First-principles data

Task: estimate the ωB97M-V/SMD//B3LYP-D4 with no outer waters result for aqueous [As(C2H3O2)(OH)2] (trigonal pyramidal, singlet, ligand bound by 1 carboxyl O; ligand, in any protonation state: acetate).
Answer: Wiberg bond order from As to the ligand's carboxyl O 0.60, lowest Wiberg bond order from As to hydroxide 0.83 and highest Wiberg bond order from As to hydroxide 0.86

Q: What does ωB97M-V/SMD//B3LYP-D4 with no outer waters give for the aqueous species AsO$_{2}$(C$_{2}$H$_{3}$O$_{2}$)(OH)⁻ (distorted tetrahedral, singlet, ligand bound by 1 carboxyl O; ligand, in any protonation state: acetate)?
A: The Wiberg bond order from As to the ligand's carboxyl O is 0.54, the Wiberg bond order from As to oxo is 1.15 and the Wiberg bond order from As to hydroxide is 0.72.